Calculations on a (01-1)-oriented surface of Ag2VO2(AsO4) (#2) with r²SCAN (remark: perhaps lowered by a distortion) yield a surface formation energy of 0.31 J m⁻².
With r²SCAN, we obtain for Cl in an interstitial position in yttrium hafnium nitride Y2HfN3 (#71) (remark: with one N atom pushed out of its site) a relaxation volume Ω_rel of an interstitial chlorine atom of 23.4 Å³.
With r2SCAN+rVV10, we obtain for ordered Cd0.5Zn0.5Te (#122) a crystal density of 5.77 g cm⁻³, a decomposition energy (negative if stable) of 4 meV/atom and an atomization energy per atom of 2.53 eV per atom.
With r²SCAN, we obtain for the dysprosium chromium oxide Dy3CrO6 (#148) a crystal density of 7.89 g cm⁻³ and a decomposition energy (negative if stable) of 33 meV/atom.